BaSn3 [P63/mmc] / DFT-r2SCAN / modulus of rigidity (G): 16 GPa / Young's modulus: 41 GPa
LaGdCuTiO6 [P21] / HSE06, on the structure from r2SCAN+U / electronic dielectric constant: 4.95
B8Be2Ti5 [Amm2] / DFT-r2SCAN / cell volume per atom: 8.9 Å³/atom
Ca2ReC2 [Pnma], (011) surface / DFT-PBEsol / surface formation energy: 1.01 J/m^2
Li2Mg2S3 [R-3m] / r2SCAN+rVV10 / modulus of rigidity (G): 45 GPa / Young's modulus: 109 GPa
beta-strontium bromide [Fm-3m] / r2SCAN, averaged at 300 K, over all directions / average hole effective mass: 0.90 m_0
Ti6Nb2CN7 [R-3m] / DFT-r2SCAN / modulus of rigidity (G): 194 GPa / Young's modulus: 478 GPa
HfTiB4 [P6/mmm] / DFT-r2SCAN / electron-phonon resistivity at 300 K along the direction of highest conductivity: 5.29 μΩ·cm / ratio of the resistivity along the least conductive direction to that along the most conductive: 1.46 / ρph(77 K) from Ziman's formula with r2SCAN: 0.31 μΩ·cm / temperature coefficient of resistivity (TCR) due to electron-phonon scattering at 300 K, calculated with r2SCAN: 0.527 % per K / Drude mean free time of electrons at 300 K from the r2SCAN functional: 48.1 fs / Drude plasma frequency calculated with r2SCAN: 4.15 eV
Fe2TiO5 (ferric titanate) [P-1] / r2SCAN+U / lowest zone-centre optical mode frequency: 111 cm^-1
LuScPt2Sb2 [P-4m2] / DFT-r2SCAN / theoretical density: 10.69 g/cm3 / decomposition energy (negative if stable): 4 meV atom⁻¹ / cohesive energy (E_coh): 5.44 eV atom⁻¹
AlBiCd2Cl4 [I41/amd] / DFT-r2SCAN / cell volume per atom: 33.7 Å³/atom
Cu3Li2Na3O12Ti4 [P-62m] / r2SCAN+U / modulus of rigidity (G): 53 GPa / Young's modulus: 137 GPa